PBE+D3(BJ) run on SeS2 in C2, (010) in-plane biaxial strain of -1% finished: strain-induced change in total energy = 0.986 meV atom⁻¹, mean biaxial stress (tension positive) = -0.672 GPa
PBEsol0 run on AlCoMnNb in F-43m, (001) in-plane biaxial strain of -1% (remark: doubtful: it includes the strain energy of another functional's geometry) finished: strain-induced change in total energy = -1.510 meV atom⁻¹
Tersoff (force field) run on GeSi5 in Imm2, sheared by +1.2% between the [100] and [001] axes finished: strain-induced change in total energy = 0.636 meV atom⁻¹, shear stress = 0.821 GPa
optB88-vdW run on Ta2O5 in Cmmm, +2% biaxial strain in the (100) plane, other dimensions held finished: strain-induced change in total energy = 19.15 meV atom⁻¹, mean biaxial stress (tension positive) = 10.44 GPa
PET-OMat-S (machine-learned potential) run on A15 GaMo3, uniaxial strain ∥ [001]: -0.75% finished: strain-induced change in total energy = 0.978 meV atom⁻¹, uniaxial stress σ (positive in tension) = -2.729 GPa
PBEsol run on PtNi in P-6m2, uniaxial strain ∥ [0001]: +3.6% (remark: doubtful) finished: strain-induced change in total energy = 13.49 meV atom⁻¹
PET-OMat-S (machine-learned potential) run on AlB2-type HfB2 in P6/mmm, uniaxial strain ∥ [0001]: -1.5% finished: strain-induced change in total energy = 2.728 meV atom⁻¹, uniaxial stress σ (positive in tension) = -5.880 GPa
rigid-ion Morse (force field) run on Zr2SrBa3O8 in Amm2, uniaxial strain ∥ [001]: +3% finished: strain-induced change in total energy = 7.509 meV atom⁻¹, uniaxial stress σ (positive in tension) = 4.528 GPa
rigid-ion Morse (force field) run on BaSrZrTiO6 in Pmm2, +1.5% biaxial strain in the (001) plane (remark: doubtful) finished: strain-induced change in total energy = 6.533 meV atom⁻¹, mean biaxial stress (tension positive) = 4.962 GPa
PET-OMAD-S (machine-learned potential) run on delta3-MoN, (0001) in-plane biaxial strain of -1.5% finished: strain-induced change in total energy = 7.596 meV atom⁻¹, mean biaxial stress (tension positive) = -8.474 GPa
r²SCAN run on antiferrodistortive TiSrO3, [001] axis strained by +2%, remaining dimensions unchanged finished: strain-induced change in total energy = 4.759 meV atom⁻¹, uniaxial stress σ (positive in tension) = 6.220 GPa
MACE-MPA-0 (machine-learned potential) run on Al2Ga2AsSb3 in R3m, (0001) in-plane biaxial strain of -1% finished: strain-induced change in total energy = 2.002 meV atom⁻¹, mean biaxial stress (tension positive) = -1.146 GPa
PBEsol run on beta-cristobalite SiO2 in Fd-3m, uniaxial strain ∥ [001]: +3.6% finished: strain-induced change in total energy = 5.703 meV atom⁻¹, uniaxial stress σ (positive in tension) = 3.173 GPa
rigid-ion Morse (force field) run on rutile SnO2 in P4_2/mnm, [100] axis strained by +1.5%, remaining dimensions unchanged finished: strain-induced change in total energy = 2.525 meV atom⁻¹, uniaxial stress σ (positive in tension) = 4.431 GPa
CHGNet 0.3.0 (machine-learned potential) run on AlInTi4O2 in P-6m2, (10-10) in-plane biaxial strain of +1.6% finished: strain-induced change in total energy = 2.559 meV atom⁻¹, mean biaxial stress (tension positive) = 1.804 GPa
LDA run on Al3NPAs in P3m1, +2% biaxial strain in the (0001) plane finished: strain-induced change in total energy = 8.113 meV atom⁻¹, mean biaxial stress (tension positive) = 3.685 GPa
PET-OMat-S (machine-learned potential) run on MnCo2Fe3 in P-3m1, +1.5% (0001) biaxial strain, out-of-plane dimension fixed finished: strain-induced change in total energy = 6.857 meV atom⁻¹, mean biaxial stress (tension positive) = 6.162 GPa
revPBE+D3(BJ) run on romarchite (SnO), (001) in-plane biaxial strain of +1.6% finished: strain-induced change in total energy = 4.213 meV atom⁻¹, mean biaxial stress (tension positive) = 2.395 GPa
PET-MAD-S 1.6 (machine-learned potential) run on Mg5HgSTe2Se3 in Cm, -2.4% biaxial strain in the (100) plane finished: strain-induced change in total energy = 6.221 meV atom⁻¹, mean biaxial stress (tension positive) = -1.475 GPa
PBE+D3(BJ) run on BiSbSeTe2 in R3m, uniaxial strain ∥ [0001]: -1.2% finished: strain-induced change in total energy = 0.593 meV atom⁻¹, uniaxial stress σ (positive in tension) = -0.450 GPa
PBE run on Sn2Sb2Se5 in Cm, uniaxial strain ∥ [100]: -2% finished: strain-induced change in total energy = 1.849 meV atom⁻¹, uniaxial stress σ (positive in tension) = -0.997 GPa
PET-OMat-S (machine-learned potential) run on CuGaInO4 in R3m, uniaxial strain ∥ [11-20]: +0.75% finished: strain-induced change in total energy = 0.162 meV atom⁻¹, uniaxial stress σ (positive in tension) = 0.594 GPa
PET-MAD-S 1.6 (machine-learned potential) run on CuAu-type GaInAs2, [110] axis strained by +3%, remaining dimensions unchanged finished: strain-induced change in total energy = 6.248 meV atom⁻¹, uniaxial stress σ (positive in tension) = 2.546 GPa
PET-OMat-S (machine-learned potential) run on Ti2SrBaO6 in P4/mmm, (110) in-plane biaxial strain of +2.4% finished: strain-induced change in total energy = 13.27 meV atom⁻¹, mean biaxial stress (tension positive) = 6.653 GPa
Stillinger-Weber (force field) run on Zn3SSeTe in Cm, uniaxial strain ∥ [010]: -2.4% finished: strain-induced change in total energy = 4.721 meV atom⁻¹, uniaxial stress σ (positive in tension) = -2.685 GPa
MACE-MPA-0 (machine-learned potential) run on WHfO4 in P2_1/c, uniaxial strain ∥ [010]: -1% finished: strain-induced change in total energy = 0.320 meV atom⁻¹, uniaxial stress σ (positive in tension) = -0.846 GPa
SevenNet-l3i5 (machine-learned potential) run on Ti2LaNaO6 in P4/mmm, sheared by +5.4% between the [100] and [001] axes finished: strain-induced change in total energy = 8.336 meV atom⁻¹, shear stress = 4.125 GPa
r²SCAN run on zinc blende GaN in F-43m, +3% (001) biaxial strain, out-of-plane dimension fixed finished: strain-induced change in total energy = 26.12 meV atom⁻¹, mean biaxial stress (tension positive) = 11.52 GPa
PBEsol run on YLuO3 in P3m1, (0001) in-plane biaxial strain of +2% finished: strain-induced change in total energy = 9.190 meV atom⁻¹, mean biaxial stress (tension positive) = 5.777 GPa
PBEsol run on AlGaSc2O6 in P-6m2, (10-10) in-plane biaxial strain of -1.5% finished: strain-induced change in total energy = 5.033 meV atom⁻¹, mean biaxial stress (tension positive) = -4.828 GPa
CHGNet 0.3.0 (machine-learned potential) run on BiInSe3, sheet, +1.6% biaxial strain in its plane finished: strain-induced change in total energy = 1.187 meV atom⁻¹, mean in-plane 2D stress (positive = tensile) = 0.378 N/m
r²SCAN run on Ni8GeSi7 in Pm, [100] axis strained by +4.5%, remaining dimensions unchanged (remark: doubtful) finished: strain-induced change in total energy = 20.91 meV atom⁻¹